Simulation summary

As₂CaCuSr in Cmc2₁, no. 36 was studied in DFT-r2SCAN, where its unscreened plasma energy of free electrons equals 2.40 eV, its least unscreened plasma energy over polarisations equals 1.61 eV, its lowest plasmon equals 1.49 eV, its width of clear window above plasmon equals 0.00 eV, its sunlight absorbed by an opaque piece equals 67 % and its daylight through a 10 nm film equals 70 %.
Cl₄O₃U₂ in C2/m, no. 12 was studied in r2SCAN+rVV10, where its largest spin moment within a sphere equals 0.90 μB.
Within r2SCAN+rVV10, CCoY₂ in Immm, no. 71 is found to have a bulk modulus of 71 GPa.
Ca2LaAgTe4 in P2/m was studied in r2SCAN+SOC, where its valence spin splitting equals 0.00 meV, its valence spin splitting coefficient α equals 0.00 eV Å, its conduction spin splitting equals 0.00 meV and its conduction spin splitting coefficient α equals 0.00 eV Å.
Within DFT-r2SCAN, NbReSi in P6̄2m, no. 189 is found to have a field gradient Vzz (Nb) of 7.48 ×10²¹ V/m², a field gradient's asymmetry (Nb) of 0.05, a quadrupole coupling size (Nb) of 57.8 MHz, a highest NQR line (Nb) of 9.64 MHz, a field gradient Vzz (Re) of 16.9 ×10²¹ V/m² and a field gradient's asymmetry (Re) of 0.07.
Within DFT-r2SCAN, As₃AuIr₄La₂ in P4̄m2, no. 115 is found to have a permittivity at 633 nm (ε1) of 9.0 and a permittivity at 633 nm (ε2) of 18.
C15H18BrNO4S in P21 was studied in r2SCAN+rVV10, where its electrons per atom (filled shells, C 2p) equals 2.7, its band centre from the valence band top (filled shells, C 2p) equals -5.08 eV, its electrons per atom (filled shells, H 1s) equals 0.6, its band centre from the valence band top (filled shells, H 1s) equals -5.19 eV, its electrons per atom (filled shells, O 2p) equals 4.6 and its band centre from the valence band top (filled shells, O 2p) equals -4.27 eV.
Ba₈In₂Pt in C2/m, no. 12 was studied in DFT-r2SCAN, where its magnetisation equals 0.040 T and its spin polarisation at Fermi level equals -17 %.
Within DFT-r2SCAN, Au₂PdPt in R3m, no. 160 is found to have a mean Bader charge (Pd) of 0.04 e, a mean Bader charge (Pt) of -0.07 e and a mean Bader charge (Au) of 0.01 e.
Within DFT-r2SCAN, AlAuMn in P4/mmm, no. 123 is found to have a plasma frequency of 5.92 eV, a rms Fermi velocity of 7.89 ×10⁵ m/s, a resistivity times mean free path of 12.2 ×10⁻¹⁶ Ω m², a lowest plasma frequency of 5.52 eV, a highest plasma frequency of 6.11 eV and a resistivity times mean free path along best axis of 10.8 ×10⁻¹⁶ Ω m².
Br₂Nb₂SSe in Imm2, no. 44 was studied in DFT-r2SCAN, where its distance to the next valence band equals 0.48 eV.
AgCuZn₄ in P4/mmm, no. 123 was studied in DFT-r2SCAN, where its resistivity times mean free path along worst axis equals 10.8 ×10⁻¹⁶ Ω m².
Within DFT-r2SCAN, La2Zn7Sn in P-4m2 is found to have a nearest neighbours (Zn–Zn) of 2.45 Å, a nearest neighbours (Zn–Sn) of 2.68 Å and a nearest neighbours (La–Zn) of 3.31 Å.
AlAuS₂ in R3̄m, no. 166 was studied in r2SCAN shifted to the HSE06 gap, where its refractive index at 589 nm (across c) equals 2.69 and its refractive index at 589 nm (along c) equals 2.97.
Ba₂NiO₅Pd in Cmc2₁, no. 36 was studied in r2SCAN+U, where its formation energy equals -1.8 eV per atom.
K₂Np₂Se₅ in Cmce, no. 64 was studied in r2SCAN+rVV10, where its mean Bader basin volume (K) equals 21.6 Å³, its mean Bader basin volume (Np) equals 19.8 Å³ and its mean Bader basin volume (Se) equals 33.2 Å³.
Sc2RuPt3Si4 in P-4m2 was studied in DFT-r2SCAN, where its plasma frequency equals 3.85 eV, its rms Fermi velocity equals 5.31 ×10⁵ m/s, its resistivity times mean free path equals 17.9 ×10⁻¹⁶ Ω m², its lowest plasma frequency equals 2.46 eV, its highest plasma frequency equals 4.39 eV and its resistivity times mean free path along best axis equals 13.7 ×10⁻¹⁶ Ω m².
Within DFT-r2SCAN, AgTaTi₂ in P4/mmm, no. 123 is found to have a plasma frequency of 3.48 eV, a rms Fermi velocity of 3.40 ×10⁵ m/s, a resistivity times mean free path of 14.7 ×10⁻¹⁶ Ω m², a lowest plasma frequency of 2.49 eV, a highest plasma frequency of 3.89 eV and a resistivity times mean free path along best axis of 11.9 ×10⁻¹⁶ Ω m².
Within DFT-r2SCAN, Ba₆Mg₅Zn in Cmmm, no. 65 is found to have an absorption of a small sphere in water (400 to 700 nm) of 29 μm²/μm³ and an absorption of a small sphere in water (700 to 1350 nm) of 11 μm²/μm³.
Fe(TeO3)F in P21/c was studied in r2SCAN+U shifted to the HSE06 gap, where its refractive index at long wavelengths equals 2.04, its electronic permittivity equals 4.14, its refractive index at 589 nm equals 2.11, its birefringence at long wavelengths equals 0.146, its birefringence at 589 nm equals 0.172 and its Abbe number equals 17.
La2PtP in R-3m was studied in r2SCAN+rVV10, where its field gradient Vzz (La) equals -2.77 ×10²¹ V/m², its field gradient's asymmetry (La) equals 0.00, its quadrupole coupling size (La) equals 13.8 MHz, its highest NQR line (La) equals 2.96 MHz, its field gradient Vzz (P) equals 0.57 ×10²¹ V/m² and its field gradient's asymmetry (P) equals 0.00.
Within DFT-r2SCAN, Cu₅Pd in C2/m, no. 12 is found to have a volume of 12 Å³ per atom.
Ba₃Fe₂O₉Pt in P3̄m1, no. 164 was studied in r2SCAN+U, where its electrons per atom (filled shells, Ba 5p) equals 5.9, its band centre from the Fermi level (filled shells, Ba 5p) equals -10.52 eV, its electrons per atom (filled shells, Fe 3d) equals 5.7, its band centre from the Fermi level (filled shells, Fe 3d) equals -5.49 eV, its electrons per atom (filled shells, Pt 5d) equals 7.2 and its band centre from the Fermi level (filled shells, Pt 5d) equals -5.15 eV.
LuCuS2 in P3m1 was studied in DFT-r2SCAN, where its electron density of states mass equals 2.2 m_e, its effective density of conduction states at 300 K equals 8.3e+19 per cm³, its distance to the next conduction band equals 1.99 eV, its hole mass equals 0.72 m_e, its hole density of states mass equals 1.2 m_e and its effective density of valence states at 300 K equals 3.5e+19 per cm³.